Compound & Space group & System & Theory & Remark & Result \\
\hline
β-Ga$_2$O$_3$ & C2/m, #12 & complex formed by a magnesium substitutional on gallium and a nitrogen substitutional on oxygen, charge +3, spin 1/2, on the O site with 3 Ga at a mean 1.91 Å and the Ga site with 6 O at a mean 2.00 Å, about C1 symmetry, nucleus: Ga with 4 O at 1.77 to 1.98 Å, 2.58 Å from the atom with the most spin & PBEsol on HSE06 geometries & the isotropic part lacks core polarization & isotropic hyperfine parameter a(⁶⁹Ga) 108 MHz; axial hyperfine coupling constant b of ⁶⁹Ga (with A∥ = a + 2b) 8.65 MHz \\
N migration toward the interior of molybdenum at its stepped (321) surface & - & most weakly bound N adatom at a coverage of 10.8 atoms/nm² (6 per cell), the rest remaining adsorbed, from its most stable surface site to its most stable subsurface site within 2.15 Å of the surface & rev-vdW-DF2 & not checked against measurements; a whole plane shifted sideways, so it may depend on the slab's size & overall activation barrier E$_a$ (not ZPE-corrected) 1.97 eV; zero-point energy correction to the barrier -0.03 eV; attempt frequency at 300 °C 8.1e+12 s⁻¹ \\
amorphous InGaZnO$_4$ cooled from the melt at 3 K/ps & - & O atom (of those within 4 Å) whose 1s level changes most at an O vacancy (charge +2) & r²SCAN with a full core hole & such values missed their lab check; a learned potential made the glass; some sites aren't minima in HSE06; some sites include a lasting rearrangement of the glass & photon energy at which the O K-edge absorption cross-section rises to 0.25 Mb (mean of the 3 sites where the absorber is bonded to 3 In, 1 eV broadening, calibrated on the experimental ZnO peak) 530.70 eV; mean O K-edge absorption onset over the 3 sites bonded to 1 In, 2 Ga and 1 Zn (cross-section threshold 0.25 Mb, 1 eV broadening, calibrated to the measured ZnO peak) 532.32 eV; mean O K-edge absorption onset over the 4 sites bonded to 1 In, 1 Ga and 1 Zn (cross-section threshold 0.25 Mb, 1 eV broadening, calibrated to the measured ZnO peak) 531.80 eV; mean O K-edge absorption onset over the 4 sites bonded to 1 In, 1 Ga and 2 Zn (cross-section threshold 0.25 Mb, 1 eV broadening, calibrated to the measured ZnO peak) 532.07 eV; center of gravity of the O K-edge absorption from 528 to 548 eV (mean of 38 sites, 1 eV broadening, energy scale calibrated to the measured ZnO peak) 538.49 eV; normalized first moment of the O K-edge XAS over 528–548 eV (1 eV broadening, energy axis aligned to the experimental ZnO peak, lowest of 38 sites) 537.81 eV \\
Cl on O's site in amorphous In-Ga-Zn oxide (In:Ga:Zn = 3:1:1) & - & at an O site originally bonded to Ga at 1.83 Å, In at 2.07 Å, In at 2.20 Å & HSE06 (relaxed in HSE06) & a learned potential made the glass; not checked against measurements; one site in one model; includes a lasting rearrangement of the glass & Fermi level, counted upwards from the conduction band minimum, at which the ion takes two electrons and parts into a neutral O vacancy and a distant ion (charge +1) 0.85 eV \\
clean (111) surface of copper & - & C atom (bonded to H and C, and to 3 Cu of the surface; one of 2 alike) of intact adsorbed C2H2, coverage 1.14 × 10¹⁴ cm⁻² & r²SCAN ΔSCF on r²SCAN+rVV10 geometries & - & binding energy of the C 1s photoemission line (zero at the Fermi level, calibrated using one measured line) 283.55 eV \\
non-crystalline In–Ga–Zn oxide with [In]:[Ga]:[Zn] = 3:1:2 & - & O atom (bonded to 2 In and 2 Zn; 3.32 Å from the defect) at an O vacancy (charge 0; the missing O was bonded to 3 In; nearest metals In at 1.9 Å, In at 1.9 Å, In at 2.3 Å, Zn at 3.5 Å and Zn at 3.5 Å) & r2SCAN & such values missed their lab check; a learned potential made the glass & ¹⁷O C_Q 2.75 MHz; η$_Q$ 0.53 \\
Al & Fm$\bar{3}$m, #225 & Co_Al-N_i pair, supercell with 108 lattice sites & r2SCAN & not checked against measurements; may not be converged with the k-mesh & binding energy of the lowest-energy configuration found (positive = attractive) 0.022 eV \\
SrTiO$_3$(001) (tetragonal, TiO$_2$-terminated), starting from the bare surface, with 9.9 O per square nanometre exchanged for 2 F apiece & - & A = 1.21 nm² per surface cell & r²SCAN+rVV10 & a rebuilt layer, which a real surface needn't reach; the slab may be too thin & mean net atomic charge (Bader) before modification, surface Sr that gains 4 added F neighbours 1.62 e; q_Sr from Bader analysis, averaged over surface Sr with 4 bonded added F, after modification 1.73 e; starting mean length of the surviving Sr–O back bonds at surface Sr to which 4 added F will be bonded 2.714 Å; mean bond distance from surface Sr carrying 4 added F to its back-bonded O neighbours, intact bonds, after modification 2.896 Å \\
gas-phase dissociative electron attachment e⁻ + WCp(NO) → W(NO) + Cp⁻ & - & - & CCSD(T)//ωB97X-D3(BJ) & not checked against measurements; some of this molecule's thresholds have a large triples correction; a ground state's spin is unsure & thermodynamic threshold (T = 0 K) 2.52 eV \\
diamond cubic Si & - & interstitial copper atom, charge state q = 0, spin S = 1/2 & r²SCAN + T-matrix and Boltzmann transport & this method missed its lab check; leaves out scattering by the defect's spin or reorientation; sensitive to a small gap between the defect's levels & defect density threshold for 10% suppression of κ$_{ph}$ at T = 300 K 3.7e+18 cm^-3; defect density threshold for 50% suppression of κ$_{ph}$ at T = 300 K 9.2e+19 cm^-3 \\
interstitial O in amorphous In-Ga-Zn-O with an In:Ga:Zn atomic ratio of 2:1:1 & - & - & r2SCAN & a learned potential made the glass; not checked against measurements; it may sooner change its charge at most sites; a lower hop is often missed & standard deviation over sites of the lowest single-hop barrier (charge -2, the spare oxide ion moves on) 0.31 eV; standard deviation over sites of the lowest single-hop barrier (charge 0, the O-O bond passes to another pair of O) 0.25 eV \\
quartz (SiO$_2$) & P3$_2$21, #154 & complex formed by a carbon substitutional on oxygen and an interstitial potassium atom, spin-polarized, total moment 2 μB at charge state +1 and 1 μB at charge state 0, not the lowest-energy structure but a metastable one at charge state +1 & r²SCAN + one-dimensional multiphonon theory with HSE06 coupling & one vibration describes it poorly; from an extrapolated curve; near or past the s-wave limit, so it only shows fast capture; such values missed their lab check badly, and real capture can be far faster & direct NMP hole capture cross section, 300 K, charge state 0 1.5e-14 cm² \\
the reaction Al(dmap)Cl2* → Al(dmap)Cl* + Cl* on Al-terminated NiAl(100) & - & dmap: 1-dimethylamino-2-propoxide & r²SCAN+rVV10//rev-vdW-DF2 & the same calculation in rev-vdW-DF2 missed its lab check & intrinsic activation energy of the surface step, from the adsorbed reactant 0.07 eV; transition-state energy relative to the gas-phase reactant -2.78 eV \\
w-AlN & - & complex formed by a titanium substitutional on aluminum and a zirconium substitutional on aluminum, charge 0, spin 1, about Cs symmetry, nucleus: N with 3 Al at 1.88 to 1.92 Å, 1 Ti at 2.04 Å and 1 Zr at 2.70 Å, 2.04 Å from the atom with the most spin & r²SCAN on HSE06 geometries & the ground state is unsure; in a test radical the isotropic part was over 25% off the all-electron value & ¹⁴N isotropic hyperfine coupling constant -0.55 MHz; ¹⁴N anisotropic hyperfine constant b (A∥ = a + 2b) -0.56 MHz \\
reaction Co(tmeda)Cl2* → Co(tmeda)Cl* + Cl* on Co/Si-terminated CoSi(100) precovered with 14.1 Si per nm² & - & 1.56 nm² cell, tmeda: tetramethylethylenediamine & rev-vdW-DF2 & the surface itself rearranges & r(Co···Cl) of the scissile bond in the transition structure 2.39 Å; magnitude of the imaginary frequency at the transition state in the rigid-slab approximation 116 cm^-1; Bader charge on the adsorbate in the transition state (net) -0.68 e; ΔZPE‡ (forward) -0.02 eV \\
non-crystalline In–Ga–Zn oxide with [In]:[Ga]:[Zn] = 5:1:6 & - & O atom (bonded to 1 In, 1 Ga and 2 Zn; 2.99 Å from the defect) at an O vacancy (charge +2; the missing O was bonded to 1 In, 1 Ga and 2 Zn; nearest metals Zn at 1.9 Å, Zn at 2.2 Å, Ga at 2.4 Å, In at 2.6 Å and Zn at 3.1 Å) & HSE06 on r²SCAN geometries & such values missed their lab check; a learned potential made the glass & ¹⁷O C_Q -1.89 MHz \\
amorphous InZnO_x (In/Zn = 1/1) & - & O atom (bonded to 3 In and 1 Zn; 3.92 Å from the defect) at interstitial H (charge +1; as a hydroxyl; nearest metals Zn at 2.2 Å, In at 2.6 Å, In at 2.7 Å, In at 2.7 Å and In at 2.9 Å) & r2SCAN & such values missed their lab check; a learned potential made the glass & ¹⁷O C_Q -1.72 MHz; η$_Q$ 0.61 \\
amorphous Ga-Zn oxide (Ga:Zn = 1:5) & - & Ga atom (with a share of the trapped electrons; neighbours O at 1.84, 1.86 and 1.95 Å; nearest metal Ga at 2.41 Å; 2.73 Å from the defect) at interstitial H (charge -1; as a hydroxyl; nearest metals Ga at 2.3 Å, Zn at 2.6 Å, Zn at 2.7 Å, Ga at 2.7 Å and Ga at 3.4 Å) & LAK ΔSCF on r²SCAN geometries & not checked against measurements; a learned potential made the glass; metals trap two of the electrons, and in HSE06 such forms are almost never as stable as charge +1; without the cell's charged background, about 0.2 eV higher per unit of positive charge & XPS chemical shift ΔE$_b$ of the Ga 2p level relative to its mean in the defect-free film -0.72 eV \\
gaseous Sb(NEtMe)2(OH) & - & name: bis(ethylmethylamido)(hydroxo)antimony & binary-encounter-Bethe (BEB) theory on Hartree-Fock orbitals with an ωB97M-V threshold & not checked against measurements & electron energy at the peak of the ionisation cross section 76 eV \\
V_Ge near the interface of SiO$_2$ on a strain-relaxed Si$_{0.25}$Ge$_{0.75}$(001) substrate & - & 4.7 Å deep in Si$_{0.25}$Ge$_{0.75}$ from interface 2, site coordinated by 3 Ge and 1 Si & HSE06 & one site in one model & total spin magnetic moment (q = 0) 0.00 μ_B; shortest Ge-Ge distance across the vacancy in charge state 0 3.19 Å \\
reaction Al(EtCp)I* → AlI* + (EtCp)* on Al-terminated Ni2Al3(10-11) & - & - & harmonic transition-state theory on r²SCAN+rVV10//rev-vdW-DF2 & the same calculation in rev-vdW-DF2 missed its lab check on barriers; no saddle, as the path falls straight to the products & log10 of the forward rate constant in s⁻¹ at 200 °C 10.8; log10 of the forward rate constant in s⁻¹ at 300 °C 11.2; log10 of the forward rate constant in s⁻¹ at 400 °C 11.4; log10 k$_b$ (s⁻¹ per site, unit coverages) at 300 °C 6.8 \\
amorphous In-Ga-Zn oxide (In:Ga:Zn = 5:1:3) & - & Zn atom (bonded to 4 O; 3.82 Å from the defect) at an O vacancy (charge +2; the missing O was bonded to 3 In and 1 Zn; nearest metals Zn at 2.2 Å, In at 2.4 Å, In at 2.5 Å, In at 2.6 Å and In at 3.0 Å) & r2SCAN & not checked against measurements; a learned potential made the glass; without the cell's charged background, about 0.2 eV higher per unit of positive charge; with the core hole its sign may differ & ΔE$_B$(Zn 1s, initial state) with respect to the pristine-film Zn average 0.04 eV; ΔE$_B$(Zn 1s, initial state) with respect to the same site in the defect-free cell 0.11 eV \\
interstitial H near the HfO$_2$/GaAs(110) interface & - & 0.0 Å into the GaAs from interface 2, the lower (110) face of GaAs against HfO2, bonded to 1 H at charge +1, bonded to 1 Hf at charge -1 & TASK & one site in one model; the defect moves or rebonds away from this site; the same calculation in HSE06 missed its lab check & thermodynamic charge-state transition energy (+1/-1) from the valence band top of GaAs 0.80 eV \\
wurtzite GaN & P63mc & S on N's site next to a vacancy of Ga, in its lowest form at each charge & r2SCAN & not checked against measurements & Ω$_{rel}$ for q = -1 with E$_F$ at the valence-band maximum 8.7 Å³; relaxation volume at charge -1, Fermi level at the bottom of the conduction band 3.0 Å³; dE_f/dε_∥ ((001) biaxial strain, tension positive, charge state -1, E$_F$ = E$_{VBM}$) -96 meV/%; strain derivative of the defect formation energy for uniaxial stress along [100] (tensile strain positive), charge state -1, E$_F$ at the VBM, minimum over defect orientations -44 meV/%; upper limit over orientations of the formation energy vs. tensile strain slope, uniaxial stress along [100], charge -1, Fermi energy at the valence band edge -10 meV/% \\
vapor-phase conversion of Co(CH$_2$CHCH$_2$)(CO)$_3$ and TiCl$_4$ into CoCl(CO)$_3$ and Ti(CH$_2$CHCH$_2$)Cl$_3$ by exchange of ligands & - & - & transition-state theory with Eckart tunneling on PW6B95-D3(BJ)//ωB97X-D3(BJ) & not checked against measurements; needs a change of spin, so may be far slower; another path, which needs no crossing of spins, may set the rate & log10 k$_{HPL}$ (triplet pathway, T = 100 °C, k in cm³/molecule/s) -24.4; log10 k$_{HPL}$ (triplet pathway, T = 200 °C, k in cm³/molecule/s) -22.0; log10 k$_{HPL}$ (triplet pathway, T = 300 °C, k in cm³/molecule/s) -20.5; log10 k$_{HPL}$ (triplet pathway, T = 400 °C, k in cm³/molecule/s) -19.4 \\
clean C54-TiSi$_2$(001) & - & Si atom (in C2H6ClSi; bonded to 2 C and Cl, and to Si of the surface) of reacted SiMe2Cl2 (split into C2H6ClSi (on Si and Ti) and Cl (on Ti)), coverage 0.64 × 10¹⁴ cm⁻² & RPBE ΔSCF on r²SCAN+rVV10 geometries & its lab check passed, but had no case like this; the thin slab distorts; the surface is metastable, as it has a lower form; other products may be lower & binding energy of the Si 2p3/2 photoemission line (zero at the Fermi level, calibrated using one measured line) 100.84 eV; ΔE$_B$(Si 2p3/2) relative to the substrate line 1.77 eV \\
amorphous In-Ga-Zn oxide (In:Ga:Zn = 1:4:1) & - & O atom (bonded to 3 Ga; 3.02 Å from the defect) at an O vacancy holding one H (charge -1; as H on metal; the missing O was bonded to 3 Ga; nearest metals Ga at 1.7 Å, Ga at 1.7 Å, Ga at 1.7 Å, Ga at 3.5 Å and Ga at 3.7 Å) & HSE06 on r²SCAN geometries & such values missed their lab check; a learned potential made the glass; metals trap two of the electrons, and in HSE06 such forms are almost never as stable as charge +1 & ¹⁷O C_Q 4.54 MHz \\
the aqueous reaction H2O2 + Al(OH)2(OAlCl2(H2O))(H2O) → AlCl2(OOH)(H2O) + Al(OH)3(H2O) & - & undissociated molecules at 1 mol/L in pure water, no explicit solvent & r²SCAN-D4/SMD//B3LYP-D4 & checked against only a few measurements & Δ$_r$G(25 °C) 60.6 kJ/mol \\
bare monoclinic HfO2(001) & - & ordered monolayer of the sulfonic acid C6H6O3S (R-SO3H → RSO3* + H*, R = phenyl, H* on a surface anion), 3.79 molecules per nm², 2 per cell & BEEF-vdW on rev-vdW-DF2 geometries & not checked against measurements; the surface may rebuild to a lower form & ΔE$_{rxn}$ per molecule (vs uncoated surface + gas, negative if favourable) -2.12 eV \\
c-BN & - & complex formed by a carbon substitutional on boron and a sulfur substitutional on nitrogen, charge +1, spin 1/2, about C3v symmetry, nucleus: B with 4 N at 1.55 to 1.61 Å, 2.6 Å from the atom with the most spin, mean of 6 alike & DD-PBE0 on HSE06 geometries & - & isotropic hyperfine parameter a for ¹¹B 3.13 MHz; dipolar hyperfine coupling T of ¹¹B (A∥ = a$_{iso}$ + 2T) 1.05 MHz; ¹¹B quadrupolar coupling constant C$_Q$ 0.61 MHz; net spin within the atom's Voronoi cell 0.009 electrons \\
single Ti adatom on clean α-Al$_2$O$_3$(0001) & - & - & r²SCAN+rVV10 & this method missed its lab check on metal adatoms & E$_b$ of the adatom relative to the free atom (negative = bound) -3.371 eV \\
gas-phase dissociative electron attachment e⁻ + AlCl2(hmds) → AlCl(hmds) + Cl⁻ & - & hmds: bis(trimethylsilyl)amido & B2GP-PLYP-D3(BJ)//ωB97X-D3(BJ) & not checked against measurements & thermodynamic threshold (T = 0 K) 1.60 eV \\